Simulation summary

clean Ge(001)-2×1, reaction H2O(g) → OH* + H* (dissociative adsorption) at the two atoms of one dimer (bare Ge and bare Ge), 2.56 nm² cell; r2SCAN+rVV10; d(O–Ge) at the TS (bond formed): 1.95 Å; d(H–Ge) at the TS (bond formed): 1.76 Å; TS bond length of the O–H bond that is cleaved: 1.39 Å; lower bound on the imaginary mode frequency at the first-order saddle point: 1239 cm-1